formula & space group & case & functional & lowest q = 0 optical phonon frequency ν$_{opt}$ (minus sign if imaginary) [cm^-1] \\
\hline
ordered LaAl$_{0.25}$Ga$_{0.75}$ & Cm, no. 8 & ε$_{biax}$ = +1% in the (001) plane & PBEsol & 61.31 \\